DFT results

rhombohedral Ca2FeWO6 in No. 146 by DFT-HSE06 -> D(E) averaged from about 0.4 eV below to about 0.4 eV above EF 0.000 states/eV per atom, highest spin magnetic moment among all atomic sites 3.592 Bohr magnetons
orthorhombic Na3Ca2BiO6(001) surface in No. 70, 5.0 Å thin film by DFT-HSE06 -> surface energy γ 1.01 J m⁻²
orthorhombic ZrFeP in No. 62 by PBEsol+DMFT -> maximum long-time d-shell magnetic moment in the paramagnetic phase 0.334 Bohr magnetons, largest instantaneous d-electron local moment 1.739 Bohr magnetons, quasiparticle mass renormalisation 1.350
Cd2SeTe in Pm, neutral Cd vacancy (site 4 of 6), 24-atom cell, from the pure elements by MACE-MPA-0 (machine-learned potential) -> ΔEf 1.90 eV